r2SCAN+rVV10 run on adsorbed Mg monomer on fully H-capped Si(111) (one H per topmost Si) (remark: this method missed its lab check on barriers) finished: activation energy for adatom hopping along the easiest direction = 0.009 eV
r2SCAN+rVV10 run on single aluminum adatom on aluminum (111) with chromium on a quarter of the top-layer lattice sites (remark: not checked against measurements; the added element's arrangement is assumed) finished: activation energy for adatom hopping along the easiest direction = 0.129 eV, adatom–surface atom exchange barrier, Eex = 0.675 eV
RPBE run on a single Pt adatom on Cu(100) under 1.5% of biaxial compression (remark: not checked against measurements) finished: activation energy for adatom hopping along the easiest direction = 0.868 eV, adatom–surface atom exchange barrier, Eex = 0.854 eV
RPBE run on single W adatom on one layer of pseudomorphic Pt on Ir(111) (remark: not checked against measurements; the added element's arrangement is assumed) finished: activation energy for adatom hopping along the easiest direction = 0.286 eV, adatom–surface atom exchange barrier, Eex = 0.566 eV